Calculated properties

MnSiO3 [P2_1/c]; r2SCAN+rVV10; elastic constant C33: 129 GPa; elastic constant C44: 55.5 GPa; elastic constant C66: 54.6 GPa